DFT results

Formula & Theory & Remark & Result \\
\hline
single In adatom on bare CoSi2(111), ending in a Si-Co-Si trilayer & rev-vdW-DF2 & the same calculation in r2SCAN+rVV10 missed its lab check on barriers & lowest hopping diffusion barrier 0.358 eV \\
a single W adatom on Ru(0001) with Mg in a quarter of its top layer & DFT-PBEsol & not checked against measurements; the added element's arrangement is assumed & lowest hopping diffusion barrier 2.604 eV; activation energy for adatom exchange with a surface atom 2.948 eV \\
single Os adatom on the bare Ti termination of TiN(111) & RPBE & the same calculation in r2SCAN+rVV10 missed its lab check on barriers; the program warned about an electronic state; the slab's magnetism may be an artefact & lowest hopping diffusion barrier 0.315 eV \\
Cr monomer on Al(110) & DFT-PBEsol & the same calculation in r2SCAN+rVV10 missed its lab check on barriers; the adatom is metastable, as it's lower once it enters or rearranges the surface & lowest hopping diffusion barrier 0.454 eV; hopping diffusion barrier E$_{hop}$ along the next-easiest direction after the easiest 1.450 eV; activation energy for adatom exchange with a surface atom 0.242 eV \\
single O atom adsorbed on monolayer 1T-HfS$_2$ & rev-vdW-DF2 & the same calculation in r2SCAN+rVV10 missed its lab check on barriers; the adatom is metastable, as it's lower once it enters or rearranges the surface; it may sink or react before it hops & lowest hopping diffusion barrier 1.496 eV \\
single Sb adatom on monolayer MoSe$_2$ & DFT-PBEsol & the same calculation in r2SCAN+rVV10 missed its lab check on barriers; a closer site of lower spin may have been missed & lowest hopping diffusion barrier 0.066 eV \\
a single Ag adatom on Mg(0001) & RPBE & the same calculation in r2SCAN+rVV10 missed its lab check on barriers & lowest hopping diffusion barrier 0.035 eV \\
Ru monomer on Ta(110) with a quarter of the first-layer atoms replaced by Pb & DFT-PBEsol & not checked against measurements; probably depends on the cell's size; the added element's arrangement is assumed & lowest hopping diffusion barrier 1.666 eV \\
a single Co adatom on Cu(111) with a quarter monolayer of O & DFT-PBEsol & not checked against measurements; the adatom is metastable, as it's lower once it enters or rearranges the surface; the added element's arrangement is assumed & lowest hopping diffusion barrier 0.955 eV \\
single aluminum adatom on tungsten (110) subjected to 3% in-plane biaxial compression & r²SCAN+rVV10 & not checked against measurements & lowest hopping diffusion barrier 0.574 eV \\
single Hf atom adsorbed on monolayer 1T-ZrS$_2$ & DFT-PBEsol & the same calculation in r2SCAN+rVV10 missed its lab check on barriers & lowest hopping diffusion barrier 0.987 eV \\
a single Sn adatom on monolayer MoTe2 & DFT-PBEsol & the same calculation in r2SCAN+rVV10 missed its lab check on barriers; the search for paths was incomplete; a saddle lies slightly off the traced path; assumes that the spin changes freely along the path; functionals disagree on its spin & lowest hopping diffusion barrier 0.030 eV \\